When the (301) InAg₈ surface (I4/mmm, tetragonal) (top layer InAg8, then InAg8) is calculated with r2SCAN meta-GGA, the E_surf is 0.87 J m-2.

We ran r2SCAN meta-GGA on the (001) Ta₃LaO₉ surface (Pnma, orthorhombic) (top layer 2 Ta, then O) and found that its E_surf is 1.51 J m-2.

When the (112) surface of BaPdF4 (I4/mcm) (ending in F over 2 F) is calculated with r2SCAN meta-GGA, the E_surf is 0.57 J m-2.

When the (211) ReCeB₄ surface (Pbam, orthorhombic) (top layer 4 B, then ReB₂) is calculated with r2SCAN meta-GGA, the E_surf is 2.35 J m-2.

We ran r2SCAN meta-GGA on the (101̄0) InFeLa₃S₇ surface (P6₃, hexagonal) (top layer S, then S and La) and found that its E_surf is 0.65 J m-2.

We ran r2SCAN meta-GGA on the (011̄2) AlIr₃Y₂ surface (R3̄m, rhombohedral) (top layer half a plane of IrAl, then Y) and found that its E_surf is 1.76 J m-2.

When the (101̄1) CaCu5-type Pt₅Sr surface (top layer half a plane of Pt, then Pt and SrPt₂) is calculated with r2SCAN meta-GGA, the E_surf is 1.76 J m-2.

We ran r2SCAN+rVV10 on the (001) surface of Tl4Ta2S11 (P-1) (ending in Tl over S) and found that its E_surf is 0.27 J m-2.

When the (101̄1) CuGdO₂ surface (P6₃/mmc, hexagonal) (top layer half a plane of Gd, then O) is calculated with r2SCAN meta-GGA, the E_surf is 1.06 J m-2.

When the (101̄0) Ga₂Au₂AgCa surface (P3̄m1, trigonal) (top layer half a plane of CaAg, then AuGa) is calculated with r2SCAN meta-GGA, the E_surf is 1.10 J m-2.

We ran r2SCAN meta-GGA on the (110) D03 Co₃Fe surface (top layer Co3Fe, then Co3Fe) and found that its E_surf is 2.45 J m-2.

When the (111) YbSe₂ surface (P4/nmm, tetragonal) (top layer Yb, then Se) is calculated with r2SCAN meta-GGA, the E_surf is 0.48 J m-2.